Relaxed structures from a DFT study of these cases:
- N on O's site with added H near the interface of amorphous Al2O3 on amorphous InGaZnO4
- N on O's site near the interface of amorphous Al2O3 on amorphous InGaZnO4

They can include metastable forms and reference structures, such as a clean host or a free molecule. Learned potentials proposed many of the starting structures, and made any amorphous part.

A periodic cell (Al52Ga20HIn20NO157Zn20, charge +5, net moment 1 μB), relaxed in HSE06:
271
Lattice="11 0 0 0 11 0 0 0 25.6374" pbc="T T T"
O 10.912 2.644 0.138
O 0.317 10.056 0.058
O 7.474 9.091 0.242
In 1.961 3.515 0.28
Zn 3.656 0.762 0.726
Ga 9.123 3.067 0.694
In 3.689 8.22 0.762
O 4.865 5.931 0.907
Zn 6.458 10.521 0.926
O 1.574 7.977 1.028
In 9.365 8.942 1.056
O 8.56 4.755 1.229
Ga 6.639 4.885 1.173
O 6.094 3.069 1.263
In 0.348 6.302 1.256
O 3.043 2.362 1.665
O 3.434 10.066 1.742
O 0.597 0.787 1.829
Zn 1.488 9.942 1.845
O 1 4.524 2.126
N 4.244 5.824 2.068
O 9.398 2.173 2.29
Zn 0.289 2.698 2.422
O 5.81 0.278 2.506
O 4.105 7.091 2.547
O 9.761 7.285 2.462
O 8.807 10.331 2.515
Ga 6.045 2.061 2.753
O 6.646 5.546 3.007
Ga 10.281 0.291 3.066
Zn 8.691 5.601 3.092
O 0.36 9.639 3.45
Ga 2.934 2.084 3.491
O 1.164 6.72 3.556
O 6.13 9.02 3.768
O 4.682 2.633 3.87
Ga 10.789 7.909 3.935
In 4.441 10.224 3.938
Ga 1.427 4.894 3.962
Zn 8.899 2.652 4.108
O 1.428 2.962 4.1
Zn 5.086 4.583 4.087
O 7.217 1.858 4.169
Zn 2.99 7.072 4.228
In 7.438 10.639 4.205
O 2.817 0.443 4.263
O 9.512 4.417 4.413
In 6.297 7.154 4.454
O 3.247 5.123 4.593
O 10.232 1.197 4.679
O 3.165 8.797 4.966
Zn 1.576 10.043 4.955
O 8.134 6.809 5.205
O 5.827 0.256 5.53
O 6.222 4.059 5.616
Ga 5.679 2.205 5.705
Zn 0.125 2.951 5.682
O 10.726 8.072 5.716
O 0.921 4.929 5.829
O 8.623 10.07 5.789
In 8.466 4.902 6.135
O 5.062 6.758 6.072
O 3.919 2.32 6.435
In 2.77 4.12 6.481
In 9.891 0.474 6.737
O 0.935 10.648 6.692
Zn 0.382 6.527 6.764
In 8.823 8.18 6.784
O 9.564 2.644 6.909
Zn 2.651 0.87 6.987
In 3.918 8.213 6.975
O 1.409 2.581 7.14
O 4.038 10.277 7.28
Zn 5.713 5.292 7.368
O 9.587 6.206 7.488
O 1.877 7.634 7.57
In 6.389 10.72 7.576
O 6.091 1.933 7.759
O 7.025 8.718 7.813
O 7.492 4.478 7.896
Ga 0.91 9.231 7.89
O 4.043 4.436 8.047
O 8.384 0.386 8.254
Ga 4.409 2.601 8.396
In 8.034 2.543 8.465
O 10.197 8.858 8.457
In 0.274 3.015 8.818
O 3.285 1.167 8.992
O 10.9 0.964 9.118
Zn 8.661 5.475 9.11
O 4.265 8.33 9.1
O 5.9 6.062 9.236
Ga 3.873 10.216 9.175
O 1.97 9.7 9.361
O 9.516 3.742 9.646
Zn 2.277 7.561 9.618
In 6.332 8.05 9.657
O 5.643 10.643 9.683
Zn 1.565 0.496 9.96
O 1.736 3.841 9.994
Ga 10.025 7.882 10.068
In 9.313 0.166 10.23
O 8.346 7.039 10.224
O 4.668 3.229 10.275
Ga 4.724 5.186 10.3
O 0.509 6.87 10.38
O 7.821 1.76 10.486
Zn 5.957 1.34 10.651
O 3.229 6.309 10.735
Ga 2.956 2.901 11.104
O 9.702 9.35 11.176
O 2.114 1.35 11.555
In 1.254 5.231 11.588
In 9.146 2.952 11.666
O 3.387 9.319 11.783
Ga 4.223 7.463 11.925
O 5.885 8.471 11.917
O 5.452 5.881 11.975
Zn 7.54 6.303 11.974
O 10.052 0.989 12.08
O 0.031 3.49 12.316
O 5.134 1.204 12.354
Zn 4.925 10.31 12.447
O 2.905 4.106 12.469
O 8.189 4.59 12.453
Ga 0.763 1.293 12.786
Ga 9.759 8.961 12.974
O 8.282 7.782 13.207
Ga 2.214 9.102 13.201
O 0.482 8.255 13.334
Zn 4.396 4.827 13.371
O 3.211 7.346 13.439
O 0.546 5.535 13.574
Ga 5.969 1.994 13.739
Ga 6.664 8.454 13.736
O 1.395 10.754 13.7
O 7.854 2.141 13.75
O 5.915 3.8 14.003
Al 10.989 3.926 14.088
Al 7.737 4.062 14.071
O 6.244 10.2 14.085
O 0.435 2.134 14.406
O 9.474 10.052 14.437
Al 0.609 6.947 14.537
In 9.354 1.143 14.872
O 9.364 3.82 14.905
O 2.953 9.241 15.036
O 7.418 5.573 15.069
Al 3.562 7.512 15.232
O 5.69 7.616 15.185
O 4.07 5.671 15.269
O 5.359 1.467 15.444
Al 1.753 10.471 15.431
O 10.177 7.257 15.51
O 1.915 6.739 15.676
Al 6.23 10.953 15.681
O 3.004 3.305 15.767
Al 5.756 5.71 15.797
O 0.654 4.179 15.883
Al 9.767 9.009 15.855
Al 2.403 4.983 15.954
Al 8.635 6.508 15.985
Al 1.305 2.441 16.092
O 7.862 0.35 16.28
O 2.131 0.911 16.298
O 8.162 8.271 16.254
O 0.336 9.744 16.32
Al 4.535 2.736 16.447
O 10.436 1.899 16.68
Al 9.75 3.607 16.701
O 5.654 4.127 16.79
O 5.53 9.785 16.787
Al 6.5 8.243 16.858
O 8.931 5.209 17.21
O 3.872 7.71 17.18
O 8.046 2.909 17.307
O 6.588 6.433 17.356
Al 7.198 4.416 17.605
O 2.344 5.219 17.722
Al 4.13 9.35 17.735
Al 7.915 1.247 17.808
O 2.663 10.155 17.838
O 4.189 1.894 17.974
O 1.513 2.576 18.041
Al 0.876 9.656 18.032
Al 2.564 6.904 18.087
Al 2.551 1.003 18.157
O 1.192 7.939 18.389
O 10.379 3.652 18.509
O 6.827 8.588 18.643
O 6.464 0.689 18.676
Al 10.844 1.839 18.66
Al 1.218 4.268 18.715
O 10.142 9.236 18.663
O 0.827 0.263 18.859
O 9.241 0.914 18.926
O 8.965 6.847 19.143
Al 7.218 6.864 19.075
Al 9.463 5.102 19.181
Al 10.611 7.565 19.229
O 7.317 4.836 19.329
O 0.256 5.757 19.421
O 4.671 9.39 19.539
Al 4.972 1.553 19.554
Al 6.424 10.137 19.572
O 3.434 6.734 19.674
Al 9.43 10.377 19.788
O 3.274 0.826 20.031
O 2.216 4.153 20.223
O 6.005 6.641 20.38
Al 4.667 7.76 20.356
O 0.522 2.019 20.481
O 5.725 2.898 20.566
O 7.881 9.995 20.615
Al 1.072 0.285 20.717
Al 6.053 4.772 20.752
O 5.582 0.324 20.946
O 9.576 4.842 20.932
Al 2.939 5.584 20.924
O 2.064 9.702 20.878
O 10.795 7.723 20.966
Al 3.8 10.356 21.081
O 10.432 10.593 21.176
Al 1.496 3.077 21.429
Al 0.055 5.904 21.405
Al 1.299 8.311 21.683
O 4.385 4.912 21.759
O 1.836 6.609 21.795
O 4.134 8.521 21.839
Al 6.435 1.779 21.886
O 8.152 2.353 21.985
Al 8.638 4.039 22.093
O 7.095 4.912 22.224
O 0.745 4.32 22.363
Al 7.767 10.001 22.369
O 1.21 0.469 22.545
O 2.836 2.568 22.533
Al 10.696 10.434 22.934
Al 4.169 3.62 22.975
O 3.963 10.942 22.968
O 7.145 0.52 23.14
O 10.273 6.224 23.056
O 6.376 9.239 23.069
O 0.642 8.905 23.247
O 9.153 9.303 23.169
O 5.571 2.595 23.312
Al 2.6 1.004 23.352
Al 4.234 8.165 23.541
Al 8.804 1.876 23.642
O 9.439 3.675 23.652
Al 6.721 5.735 23.73
Al 9.526 7.634 23.714
Al 10.862 4.735 23.804
Al 5.528 10.751 23.85
O 5.422 6.917 23.954
O 10.104 0.741 24.056
O 7.892 7.022 24.133
O 2.763 8.095 24.476
Al 6.638 8.25 24.537
O 3.648 4.077 24.65
O 6.491 4.499 24.94
O 2.107 1.234 25.034
Al 1.044 8.531 24.957
O 5.036 9.202 24.98
Al 6.224 2.62 25.085
H 4.146 4.777 25.106
O 7.96 2.145 25.189
O 0.843 5.135 25.185
O 5.442 0.859 25.317
O 10.367 7.686 25.313
Al 0.332 0.875 25.545

A periodic cell (Al52Ga20HIn20NO157Zn20, charge +4, net moment 2 μB), relaxed in HSE06:
271
Lattice="11 0 0 0 11 0 0 0 25.6374" pbc="T T T"
O 0.256 10.031 0.029
O 10.955 2.64 0.081
O 7.468 9.066 0.212
In 2.01 3.574 0.338
Ga 9.181 3.041 0.645
Zn 3.639 0.711 0.651
N 4.27 5.896 0.779
In 3.66 8.079 0.838
Zn 6.448 10.495 0.864
O 1.516 7.931 1.041
In 9.357 8.961 1.046
Ga 6.734 4.767 1.146
O 5.997 3.031 1.173
O 8.607 4.708 1.244
In 0.281 6.262 1.264
O 3.527 5.198 1.467
O 3.267 10.026 1.565
O 3.032 2.288 1.653
O 0.554 0.757 1.808
Zn 1.373 9.898 1.807
O 9.42 2.137 2.232
O 0.889 4.472 2.156
O 5.532 0.185 2.327
Zn 0.303 2.642 2.439
O 9.74 7.298 2.446
O 8.732 10.313 2.524
Ga 5.868 1.942 2.593
O 6.48 5.573 2.804
O 4.454 7.807 2.843
Ga 10.199 0.306 3.049
Zn 8.584 5.731 3.163
Ga 2.93 1.995 3.475
O 1.174 6.698 3.489
O 0.319 9.661 3.462
In 4.237 9.895 3.552
O 7.175 1.783 3.832
O 4.671 2.615 3.857
Ga 1.438 4.874 3.937
Ga 10.81 7.907 3.904
Zn 8.804 2.703 3.979
Zn 5.117 4.621 3.976
Zn 3.034 7.08 4.023
O 1.464 2.916 4.109
O 2.895 0.359 4.239
In 6.106 7.34 4.293
O 9.42 4.425 4.401
In 7.503 10.77 4.419
O 3.288 5.116 4.468
O 6.033 9.371 4.464
O 10.127 1.254 4.662
O 7.983 6.83 4.961
O 2.993 8.743 5.005
Zn 1.54 10.082 4.977
O 6.332 4.09 5.427
Ga 5.737 2.338 5.558
Zn 0.148 2.914 5.687
O 10.691 7.969 5.675
O 0.966 4.899 5.8
O 8.844 10.017 5.763
In 8.296 4.975 6.043
O 6.646 0.861 6.074
O 5.082 6.76 6.054
In 2.847 4.105 6.423
O 4.135 2.351 6.534
Zn 0.361 6.486 6.738
In 8.808 8.173 6.737
O 0.944 10.669 6.731
In 9.902 0.472 6.795
In 3.909 8.26 6.871
Zn 2.776 0.891 7.019
O 1.526 2.565 7.119
O 9.736 2.606 7.076
O 4.191 10.336 7.252
O 9.475 6.203 7.39
Zn 5.675 5.452 7.465
O 1.839 7.618 7.565
O 7.405 4.439 7.83
O 7.074 8.737 7.824
In 6.467 10.77 7.791
Ga 0.914 9.225 7.904
O 4.043 4.499 8.026
O 8.478 0.398 8.383
In 8.068 2.55 8.545
Ga 4.403 2.691 8.546
O 10.204 8.837 8.451
O 6.061 1.878 8.639
In 0.263 3.029 8.778
O 3.33 1.145 9.023
O 4.233 8.272 8.983
Zn 8.567 5.504 9.058
Ga 3.897 10.168 9.139
O 10.976 1.022 9.308
O 5.949 6.092 9.342
O 2.009 9.714 9.349
O 9.476 3.812 9.643
Zn 2.301 7.534 9.564
In 6.309 8.13 9.668
O 5.667 10.379 9.829
Zn 1.674 0.517 10.007
O 1.65 3.907 10.013
Ga 10.017 7.911 10.073
O 8.351 7.063 10.224
In 9.408 0.211 10.389
O 4.505 3.402 10.38
Ga 4.714 5.263 10.393
O 0.51 6.92 10.397
Zn 6.04 1.325 10.562
O 7.959 1.721 10.637
O 3.223 6.374 10.786
Ga 2.846 3.021 11.177
O 9.755 9.359 11.236
O 2.144 1.403 11.621
In 1.191 5.327 11.626
In 9.166 3.034 11.692
O 3.403 9.322 11.825
Zn 7.529 6.338 11.966
Ga 4.217 7.489 11.995
O 5.901 8.453 11.967
O 5.426 5.911 12.064
O 5.217 1.21 12.271
O 10.988 3.631 12.325
Zn 5.003 10.318 12.349
O 10.076 1.014 12.363
O 8.131 4.622 12.471
O 2.793 4.189 12.569
Ga 0.847 1.262 12.882
Ga 9.788 8.936 13.029
O 8.303 7.773 13.24
Ga 2.256 9.107 13.261
Zn 4.354 4.833 13.406
O 0.515 8.272 13.409
O 3.2 7.356 13.505
Ga 5.953 2.01 13.703
O 0.591 5.588 13.672
O 7.821 2.183 13.782
Ga 6.683 8.457 13.759
O 1.456 10.749 13.781
O 5.879 3.813 14.034
Al 0.024 3.972 14.109
Al 7.724 4.069 14.087
O 6.269 10.204 14.077
O 0.586 2.247 14.403
O 9.488 10.029 14.481
Al 0.642 6.989 14.636
In 9.361 1.135 14.763
O 9.386 3.828 14.891
O 7.428 5.566 15.1
O 3.009 9.245 15.1
O 5.695 7.613 15.201
O 4.069 5.681 15.313
Al 3.605 7.522 15.28
O 5.343 1.462 15.412
Al 1.807 10.46 15.508
O 10.194 7.272 15.59
Al 6.237 10.961 15.662
O 3.013 3.323 15.781
Al 5.763 5.695 15.808
O 1.944 6.778 15.791
Al 9.77 9.025 15.922
O 0.65 4.207 15.962
Al 2.412 4.992 15.988
Al 8.641 6.512 16.012
Al 1.331 2.457 16.096
O 7.87 0.355 16.247
O 2.163 0.929 16.322
O 8.155 8.272 16.272
O 0.367 9.734 16.346
Al 4.548 2.734 16.431
O 10.451 1.885 16.633
Al 9.772 3.598 16.683
O 5.665 4.117 16.8
O 5.543 9.8 16.789
Al 6.489 8.239 16.863
O 8.943 5.199 17.222
O 3.927 7.712 17.216
O 8.06 2.903 17.297
O 6.596 6.425 17.365
Al 7.213 4.406 17.602
Al 4.151 9.359 17.746
Al 7.93 1.237 17.773
O 2.383 5.204 17.757
O 2.672 10.148 17.83
O 4.207 1.897 17.961
O 1.516 2.565 18.053
Al 2.576 6.905 18.064
Al 0.893 9.64 18.051
Al 2.569 1.007 18.165
O 1.21 7.934 18.419
O 10.373 3.626 18.51
Al 10.848 1.823 18.642
O 6.819 8.584 18.646
O 10.138 9.212 18.639
O 6.482 0.682 18.661
Al 1.208 4.263 18.698
O 0.829 0.245 18.862
O 9.25 0.891 18.896
O 8.96 6.841 19.147
Al 7.216 6.862 19.075
Al 9.459 5.088 19.171
Al 10.614 7.543 19.224
O 7.323 4.826 19.328
O 0.244 5.745 19.395
Al 4.993 1.546 19.531
O 4.674 9.386 19.558
Al 6.43 10.136 19.569
O 3.435 6.736 19.671
Al 9.43 10.359 19.763
O 3.303 0.81 19.998
O 2.187 4.144 20.217
O 6.01 6.636 20.384
Al 4.664 7.749 20.373
O 0.502 1.993 20.477
O 5.734 2.891 20.543
O 7.89 9.981 20.595
Al 1.04 0.262 20.717
Al 6.057 4.764 20.734
O 5.607 0.324 20.932
O 9.58 4.834 20.925
Al 2.932 5.572 20.895
O 2.055 9.691 20.86
O 10.796 7.704 20.962
Al 3.792 10.345 21.062
O 10.413 10.563 21.169
Al 1.474 3.058 21.412
Al 0.053 5.886 21.41
O 4.383 4.889 21.708
Al 1.305 8.292 21.677
Al 6.46 1.767 21.849
O 1.829 6.583 21.785
O 4.107 8.495 21.856
O 8.166 2.353 21.953
Al 8.642 4.039 22.092
O 7.089 4.898 22.219
Al 7.79 9.991 22.349
O 0.742 4.291 22.37
O 1.19 0.437 22.533
O 2.837 2.503 22.451
Al 4.16 3.562 22.879
Al 10.688 10.403 22.935
O 3.958 10.925 22.92
O 6.391 9.233 23.026
O 7.178 0.515 23.113
O 10.27 6.195 23.058
O 0.647 8.881 23.241
O 9.157 9.277 23.159
Al 2.588 0.972 23.324
O 5.59 2.595 23.258
Al 8.784 1.848 23.616
Al 4.184 8.148 23.57
O 9.428 3.664 23.652
Al 6.697 5.735 23.711
Al 9.514 7.606 23.709
Al 10.868 4.704 23.815
Al 5.521 10.716 23.802
O 5.4 6.907 23.941
O 10.089 0.726 24.036
O 7.871 7.011 24.103
O 3.602 4.023 24.52
O 2.732 8.06 24.503
Al 6.618 8.248 24.5
O 6.454 4.524 24.948
H 4.041 4.805 24.894
O 5.023 9.189 24.943
O 2.106 1.176 24.997
Al 6.198 2.593 25.026
Al 1.025 8.492 24.962
O 5.439 0.847 25.234
O 7.947 2.159 25.162
O 0.837 5.135 25.195
O 10.335 7.663 25.305
Al 0.341 0.866 25.521

A periodic cell (Al52Ga20HIn20NO157Zn20, charge +3, net moment 1 μB), relaxed in HSE06:
271
Lattice="11 0 0 0 11 0 0 0 25.6374" pbc="T T T"
O 10.842 2.666 0.097
O 0.215 10.032 0.057
O 7.462 9.081 0.194
In 2.31 3.918 0.505
Zn 3.584 0.696 0.617
Ga 9.056 3.077 0.663
Zn 6.415 10.509 0.846
N 4.645 5.962 0.87
In 3.706 7.966 0.868
In 9.357 9.011 1.036
O 5.902 3.069 1.139
Ga 6.422 4.919 1.1
O 1.545 7.947 1.062
O 8.382 4.727 1.221
In 0.272 6.32 1.284
O 3.701 5.261 1.511
O 3.306 9.993 1.547
O 2.997 2.294 1.631
O 0.557 0.772 1.804
Zn 1.399 9.912 1.812
Zn 0.318 2.702 2.227
O 0.93 4.545 2.164
O 9.407 2.186 2.253
O 5.589 0.206 2.371
O 9.701 7.321 2.447
O 8.72 10.364 2.523
Ga 5.838 1.995 2.575
O 6.473 5.599 2.943
O 4.421 7.822 2.932
Ga 10.192 0.365 3.035
Zn 8.518 5.662 3.045
Ga 2.89 2.018 3.464
O 1.121 6.722 3.542
O 0.294 9.682 3.45
In 4.226 9.906 3.553
O 7.128 1.879 3.856
O 4.63 2.644 3.853
Ga 10.752 7.938 3.92
Zn 8.805 2.737 3.992
Zn 5.059 4.661 3.991
Ga 1.39 4.891 3.978
O 1.414 2.933 4.073
Zn 2.986 7.105 4.061
O 2.867 0.373 4.215
In 6.095 7.354 4.318
O 9.375 4.486 4.381
In 7.458 10.816 4.38
O 3.233 5.133 4.522
O 6.008 9.399 4.504
O 10.1 1.27 4.674
O 2.955 8.778 5.041
Zn 1.506 10.101 4.969
O 7.961 6.919 5.073
Ga 5.73 2.369 5.54
O 6.247 4.15 5.503
Zn 0.159 2.867 5.671
O 10.683 8.02 5.7
O 8.788 10.037 5.742
O 0.921 4.885 5.838
In 8.272 5.037 6.029
O 6.651 0.901 6.081
O 5.05 6.778 6.075
In 2.83 4.114 6.44
O 4.13 2.357 6.543
Zn 0.336 6.502 6.736
In 8.769 8.193 6.725
O 0.916 10.687 6.735
In 9.86 0.465 6.768
In 3.892 8.277 6.879
Zn 2.774 0.893 7.017
O 1.53 2.552 7.118
O 9.755 2.59 7.091
O 4.194 10.355 7.268
Zn 5.665 5.416 7.417
O 9.472 6.228 7.41
O 1.819 7.625 7.576
O 7.425 4.437 7.826
In 6.45 10.792 7.787
O 7.063 8.774 7.851
Ga 0.889 9.231 7.889
O 4.025 4.5 8.054
O 8.471 0.405 8.392
In 8.072 2.554 8.533
Ga 4.396 2.685 8.539
O 10.183 8.866 8.464
O 6.06 1.885 8.649
In 0.256 3.026 8.767
O 3.318 1.15 9.034
Zn 8.568 5.509 9.05
O 4.218 8.287 8.998
Ga 3.887 10.181 9.152
O 5.935 6.091 9.308
O 1.993 9.721 9.339
O 10.962 1.05 9.387
O 9.472 3.816 9.644
Zn 2.28 7.555 9.567
In 6.292 8.123 9.659
O 5.645 10.397 9.863
Zn 1.665 0.512 10.017
O 1.647 3.9 10.006
Ga 10 7.917 10.067
O 8.338 7.063 10.226
Ga 4.691 5.259 10.344
In 9.386 0.204 10.399
O 4.505 3.393 10.382
O 0.494 6.931 10.408
Zn 6.029 1.355 10.568
O 7.958 1.72 10.655
O 3.205 6.371 10.772
Ga 2.842 3.012 11.17
O 9.749 9.361 11.248
O 2.148 1.393 11.632
In 1.195 5.328 11.613
In 9.172 3.044 11.679
O 3.397 9.309 11.82
Zn 7.51 6.326 11.95
O 5.415 5.902 12.03
Ga 4.211 7.477 11.981
O 5.897 8.442 11.962
O 5.204 1.211 12.277
O 10.982 3.651 12.312
Zn 5.018 10.312 12.293
O 10.066 1.022 12.441
O 8.117 4.614 12.466
O 2.794 4.186 12.557
Ga 0.862 1.249 12.901
Ga 9.79 8.911 13.034
O 8.3 7.754 13.237
Ga 2.265 9.098 13.265
Zn 4.354 4.834 13.386
O 0.524 8.258 13.411
O 3.211 7.343 13.505
Ga 5.935 2.013 13.708
O 0.628 5.579 13.678
Ga 6.682 8.45 13.75
O 7.797 2.181 13.793
O 1.46 10.733 13.796
O 5.871 3.819 14.041
Al 0.047 3.969 14.098
Al 7.728 4.055 14.083
O 6.274 10.197 14.066
O 0.678 2.288 14.385
O 9.494 10.002 14.486
Al 0.659 6.98 14.641
In 9.347 1.113 14.729
O 9.405 3.813 14.87
O 7.44 5.548 15.101
O 3.02 9.23 15.1
O 5.705 7.599 15.195
O 4.076 5.671 15.314
Al 3.619 7.509 15.281
O 5.34 1.451 15.414
Al 1.822 10.443 15.521
O 10.204 7.256 15.585
Al 6.236 10.948 15.652
O 3.026 3.319 15.79
Al 5.772 5.673 15.801
O 1.955 6.771 15.803
Al 9.782 9.007 15.925
O 0.653 4.205 15.98
Al 2.419 4.984 15.995
Al 8.651 6.498 16.011
Al 1.349 2.45 16.089
O 7.872 0.338 16.231
O 2.179 0.919 16.321
O 8.168 8.256 16.273
Al 4.557 2.725 16.436
O 0.38 9.71 16.351
O 10.465 1.867 16.593
Al 9.794 3.584 16.665
O 5.679 4.104 16.803
O 5.546 9.783 16.78
Al 6.499 8.226 16.857
O 8.959 5.183 17.212
O 3.942 7.695 17.218
O 8.075 2.884 17.275
O 6.611 6.413 17.357
Al 7.237 4.389 17.59
Al 7.941 1.219 17.755
O 2.401 5.185 17.765
Al 4.165 9.34 17.753
O 2.684 10.129 17.82
O 4.217 1.884 17.961
O 1.523 2.551 18.047
Al 2.59 6.887 18.067
Al 0.905 9.617 18.058
Al 2.58 0.993 18.162
O 1.227 7.915 18.43
O 10.375 3.602 18.502
O 6.494 0.661 18.645
Al 10.859 1.808 18.638
O 6.833 8.576 18.636
O 10.156 9.186 18.648
Al 1.211 4.247 18.699
O 0.841 0.23 18.85
O 9.264 0.869 18.873
Al 7.231 6.853 19.067
Al 9.473 5.071 19.176
O 8.973 6.825 19.153
Al 10.633 7.516 19.245
O 7.35 4.807 19.314
O 0.251 5.726 19.38
Al 5.009 1.525 19.525
O 4.685 9.362 19.562
Al 6.442 10.122 19.571
O 3.441 6.72 19.674
Al 9.44 10.342 19.756
O 3.311 0.79 19.988
O 2.173 4.123 20.23
O 6.019 6.618 20.361
Al 4.67 7.727 20.385
O 0.506 1.979 20.461
O 5.761 2.869 20.52
O 7.906 9.968 20.589
Al 1.048 0.245 20.703
Al 6.078 4.741 20.712
O 2.058 9.668 20.846
O 5.621 0.307 20.912
O 9.61 4.812 20.931
Al 2.94 5.548 20.89
O 10.815 7.668 20.986
Al 3.793 10.326 21.062
O 10.423 10.543 21.159
Al 1.468 3.029 21.431
Al 0.069 5.852 21.461
O 4.404 4.862 21.669
Al 1.328 8.269 21.694
Al 6.476 1.741 21.841
O 1.844 6.55 21.797
O 4.094 8.467 21.862
O 8.177 2.336 21.955
Al 8.659 4.02 22.095
O 7.117 4.896 22.176
Al 7.819 9.969 22.347
O 0.741 4.251 22.406
O 1.199 0.446 22.498
O 2.842 2.5 22.471
Al 4.183 3.55 22.856
Al 10.707 10.398 22.929
O 3.961 10.912 22.889
O 6.414 9.206 22.986
O 7.187 0.488 23.103
O 10.296 6.152 23.107
O 5.578 2.544 23.225
O 9.187 9.248 23.153
Al 2.591 0.95 23.323
O 0.689 8.896 23.251
Al 8.782 1.839 23.635
Al 4.179 8.118 23.582
O 9.415 3.65 23.664
Al 6.719 5.713 23.68
Al 9.528 7.574 23.729
Al 5.522 10.691 23.785
Al 10.892 4.637 23.884
O 5.416 6.885 23.905
O 10.098 0.72 24.014
O 7.88 6.997 24.098
O 3.694 4.134 24.479
O 2.734 8.015 24.517
Al 6.623 8.239 24.476
O 6.457 4.458 24.842
H 4.264 4.852 24.798
O 5.034 9.184 24.893
O 2.079 1.063 24.979
Al 6.182 2.598 25.01
Al 1.045 8.505 24.982
O 5.41 0.834 25.219
O 7.908 2.11 25.169
O 0.882 5.151 25.231
O 10.352 7.663 25.318
Al 0.324 0.908 25.521
